InGa2Al3N6 [Cm, #8] was studied in r2SCAN+rVV10, where its calculated band gap equals 2.38 eV.